Calculated properties

Cleavage along a (100) plane doped with Ir at Cu sites in copper [Fm$\bar{3}$m] (3.92 Ir atoms/nm² (1 per 4 primitive surface cells), charge-neutral supercell, cleaved between atomic layers 1.79 Å apart) was studied in r²SCAN+rVV10 on r²SCAN geometries (remark: the same calculation in r2SCAN missed its lab check), where its change in the relaxed work of separation per Ir atom (its segregation energy from the crystal to the new surface, negative if it embrittles) equals 0.64 eV and its relative change in the relaxed work of separation (from the pure crystal's) equals 9.8 %.